First-principles data

According to WC, intermetallic Sc2IrCu [Fm-3m] has a calculated electronic band gap of 0.0 eV. At the BLYP level, Zn6Te5Se [C2/m] (remark: doubtful: it includes the strain energy of another functional's geometry) shows a heat of formation of -0.2 eV per atom.